First-principles data

Task: estimate the vdW-DF2 result for rutile MgF2 in P42/mnm.
Answer: second-order elastic constant C33 196 GPa, second-order elastic constant C44 51.9 GPa and second-order elastic constant C66 89.7 GPa
In the lab, it shows a C33 of 204.7 GPa (sellaite, single crystal), a C44 of 56.4 GPa (tetragonal, single crystal, 298 K) and a C66 of 96 GPa (single crystal).